First-principles data

Calculations on AgZnInSe₃ (space group C222₁, No. 20) with DD-r²SCANH with spin-orbit coupling yield an excess of the least direct gap over the band gap by DD-r2SCANH of 0.00 eV.
With DD-r²SCANH with spin-orbit coupling, we obtain for monoclinic GeP (space group C2/m) an excess of the least direct gap over the band gap by DD-r2SCANH of 0.26 eV.
With DD-r²SCANH with spin-orbit coupling, we obtain for double perovskite Ba₂YSbO₆ (space group Fm3̄m, No. 225) an excess of the least direct gap over the band gap by DD-r2SCANH of 0.00 eV.
Calculations on Ga₂Te₃ (space group Cc, No. 9) with DD-r²SCANH with spin-orbit coupling yield an excess of the least direct gap over the band gap by DD-r2SCANH of 0.17 eV.
Calculations on SrZnSnSe₄ (space group Ama2, No. 40) with DD-r²SCANH with spin-orbit coupling yield an excess of the least direct gap over the band gap by DD-r2SCANH of 0.03 eV.
Calculations on Tl₃VO₄ (space group Imm2, No. 44) with DD-r²SCANH with spin-orbit coupling yield an excess of the least direct gap over the band gap by DD-r2SCANH of 0.25 eV.
Calculations on K₂Y₄Cu₄Se₉ (space group C2/m, No. 12) with DD-r²SCANH with spin-orbit coupling yield an excess of the least direct gap over the band gap by DD-r2SCANH of 0.22 eV.
With DD-r²SCANH with spin-orbit coupling, we obtain for Hg2MoO3(SeO3) (space group Pbcm) an excess of the least direct gap over the band gap by DD-r2SCANH of 0.06 eV.